When trigonal PtCuAl (P-3m1) is calculated with HSE, the density of electronic states g(E) within roughly 0.2 eV on either side of the Fermi level is 0.256 states/eV per atom.
We ran r²SCAN on hexagonal AlMoSiN (P63mc) and found that its density of electronic states g(E) within roughly 0.2 eV on either side of the Fermi level is 0.478 states/eV per atom.
When tetragonal CrNi2Ag (P4/mmm) (under 2.5 GPa pressure) is calculated with HSE, the density of electronic states g(E) within roughly 0.2 eV on either side of the Fermi level is 0.523 states/eV per atom and the avg. Fermi velocity vF is 4.315 10⁵ m/s.
When rhombohedral PbGeSi3 (R3m) (in the SnGeSi3 lattice) is calculated with vdW-DF3-opt1, the density of electronic states g(E) within roughly 0.2 eV on either side of the Fermi level is 0.130 states/eV per atom.
When HfMoS3Te (P3m1) is calculated with HSE06+D3(BJ) (remark: doubtful: the cells may be in different spin or electronic states, so their differences needn't come from the stated change), the density of electronic states g(E) within roughly 0.2 eV on either side of the Fermi level is 0.449 states/eV per atom.
When LaAlSi2 (P-3m1) is calculated with r²SCAN, the density of electronic states g(E) within roughly 0.2 eV on either side of the Fermi level is 0.290 states/eV per atom.
We ran LAK on trigonal Hf4Ga2CN (P-3m1) (in the Ti4Ga2CN lattice) and found that its density of electronic states g(E) within roughly 0.2 eV on either side of the Fermi level is 0.298 states/eV per atom.
When rhombohedral SnSTe (R-3m) is calculated with PBEsol+SOC, the density of electronic states g(E) within roughly 0.2 eV on either side of the Fermi level is 0.314 states/eV per atom.